First-principles data

Compound & Case & Theory & Remark & Result \\
\hline
isolated slab with 7 metal-atom layers built from bulk P21/c ZrO2 in the (-101) orientation & clean surface & one-shot HSE06 on r2SCAN+rVV10 orbitals and geometries & this method missed its lab check; the k-mesh can miss a band edge & IP (bulk VBM, average of both sides) 7.42 eV \\
Pca2_1 HfO2 (011) slab in vacuum (12 cation layers) & polar axis [001], positive face: F⁻ added, negative face: O → F, 1 each per 37 Å² & one-shot HSE06 on r2SCAN+rVV10 orbitals and geometries & this method missed its lab check; the k-mesh can miss a band edge & ionisation energy from the bulk band edge (polarisation's positive face) 9.57 eV; ionisation energy I from bulk Ev at the surface with negative bound charge 7.31 eV \\